[r2SCAN] Y₃Pd₃Al₂ (P6₃/mcm, hexagonal): absorption of a small sphere in water (400 to 700 nm) = 20 μm²/μm³, absorption of a small sphere in water (700 to 1350 nm) = 6.5 μm²/μm³
[r2SCAN] VCr2Si (P42/mmc): absorption of a small sphere in water (400 to 700 nm) = 8.4 μm²/μm³, absorption of a small sphere in water (700 to 1350 nm) = 2.7 μm²/μm³